First-principles data

r2SCAN+rVV10 run on hexafluorobutadiene adsorbed on α-cristobalite SiO2(101) with 4.9 F per nm², undissociated, 0.61 molecules/nm² finished: smallest interatomic distance between non-bonded adsorbate C and surface F atoms = 2.85 Å, largest C-F bond length change, adsorbed minus free molecule = 0.012 Å